- AlBN2 [R3m], -1% biaxial strain in the (0001) plane: r2SCAN calculated lowest direct band-gap energy E_dir 4.490 eV
- Al₃B₅N₈ [Pm, No. 6]: PBE+D3(BJ) E_form -0.87 eV atom⁻¹
- ordered Mg₀.₇₅Zn₀.₂₅O [Pm-3m, No. 221]: r2SCAN average electron effective mass 0.30 m0
- ordered Sc₀.₅Al₀.₅N [P3m1, No. 156]: PW91 (remark: doubtful: it includes the strain energy of another functional's geometry) E_form -1.50 eV atom⁻¹